First-principles data

r2SCAN+SOC predicts that n-type conduction in TbCu4In [F-43m, No. 216] (remark: The undoped crystal's own electrons and holes change the coefficient by 10 μV/K or more up to 10²⁰ per cm³ at 300 K, up to 10²⁰ at 600 K and up to 10²⁰ at 900 K, and the second set's often at heavier doping and lower temperature too. Those values, of which some even have their sign reversed, hang on the overlap, and on giving electrons and holes the same relaxation time. r2SCAN can close a real gap. In the DFT code and without spin-orbit coupling, HSE06 gives these bands no gap) has a thermopower at 900 K for a doping level of 1e+18 cm⁻³ of 3 uV/K, a thermopower at 900 K for a doping level of 1e+19 cm⁻³ of 0 uV/K, a thermopower at 900 K for a doping level of 1e+20 cm⁻³ of -28 uV/K and a thermopower at 900 K for a doping level of 1e+21 cm⁻³ of -82 uV/K. r2SCAN+SOC gives n-type conduction in CaPtTeO6 [P312, No. 149] a thermopower at 900 K for a doping level of 1e+18 cm⁻³ of -804 uV/K, a thermopower at 900 K for a doping level of 1e+19 cm⁻³ of -605 uV/K, a thermopower at 900 K for a doping level of 1e+20 cm⁻³ of -407 uV/K and a thermopower at 900 K for a doping level of 1e+21 cm⁻³ of -213 uV/K. HSE06+SOC gives electrons in Ba3ZnO4 [R-3c] a thermopower at 900 K for a doping level of 1e+18 cm⁻³ of -677 uV/K, a thermopower at 900 K for a doping level of 1e+19 cm⁻³ of -478 uV/K, a thermopower at 900 K for a doping level of 1e+20 cm⁻³ of -282 uV/K and a thermopower at 900 K for a doping level of 1e+21 cm⁻³ of -102 uV/K. r2SCAN+SOC gives n-type conduction in Ba2ZnSbP [P21/m, No. 11] (remark: The undoped crystal's own electrons and holes change the coefficient by 10 μV/K or more up to 10¹⁸ per cm³ at 600 K and up to 10¹⁹ at 900 K, and the second set's often at heavier doping and lower temperature too. Those values, of which some even have their sign reversed, hang on the gap, and on giving electrons and holes the same relaxation time. r2SCAN usually makes a gap too narrow. HSE06 gives these bands a gap of 0.92 eV) a thermopower at 900 K for a doping level of 1e+18 cm⁻³ of 37 uV/K, a thermopower at 900 K for a doping level of 1e+19 cm⁻³ of -393 uV/K, a thermopower at 900 K for a doping level of 1e+20 cm⁻³ of -311 uV/K and a thermopower at 900 K for a doping level of 1e+21 cm⁻³ of -126 uV/K. HSE06+SOC predicts that hole carriers in Lu2O2S [P-3m1, No. 164] has a thermopower at 900 K for a doping level of 1e+18 cm⁻³ of 713 uV/K, a thermopower at 900 K for a doping level of 1e+19 cm⁻³ of 515 uV/K, a thermopower at 900 K for a doping level of 1e+20 cm⁻³ of 319 uV/K and a thermopower at 900 K for a doping level of 1e+21 cm⁻³ of 137 uV/K. r2SCAN+SOC predicts that n-type conduction in Sr2CdUO6 [P21/c, No. 14] (remark: The undoped crystal's own electrons and holes change the coefficient by 10 μV/K or more up to 10¹⁸ per cm³ at 900 K, and the second set's often at heavier doping and lower temperature too. Those values hang on the gap, and on giving electrons and holes the same relaxation time. r2SCAN usually makes a gap too narrow. HSE06 gives these bands a gap of 3.47 eV; The electrons are so heavy that they may hop rather than move in bands, which the calculation assumes) has a thermopower at 900 K for a doping level of 1e+18 cm⁻³ of -590 uV/K, a thermopower at 900 K for a doping level of 1e+19 cm⁻³ of -616 uV/K, a thermopower at 900 K for a doping level of 1e+20 cm⁻³ of -418 uV/K and a thermopower at 900 K for a doping level of 1e+21 cm⁻³ of -213 uV/K. r2SCAN+SOC gives hole carriers in ordered Ga0.25Al0.75P [P-43m, No. 215] a thermopower at 900 K for a doping level of 1e+18 cm⁻³ of 727 uV/K, a thermopower at 900 K for a doping level of 1e+19 cm⁻³ of 529 uV/K, a thermopower at 900 K for a doping level of 1e+20 cm⁻³ of 332 uV/K and a thermopower at 900 K for a doping level of 1e+21 cm⁻³ of 150 uV/K. HSE06+SOC gives holes in ZnCl2 [I-42d] a thermopower at 900 K for a doping level of 1e+18 cm⁻³ of 823 uV/K, a thermopower at 900 K for a doping level of 1e+19 cm⁻³ of 624 uV/K, a thermopower at 900 K for a doping level of 1e+20 cm⁻³ of 427 uV/K and a thermopower at 900 K for a doping level of 1e+21 cm⁻³ of 234 uV/K.